DFT results

Cr2NiAu (space group No. 123), +1.2% uniaxial strain along [110] | PBEsol | computed energy band gap 0.0 eV